DFT results

1. MgNi5As2 (Immm): r²SCAN bulk modulus 148 GPa
2. hexagonal ordered SrCuSb₀.₅P₀.₅ (P6̄m2): r²SCAN bulk modulus 61 GPa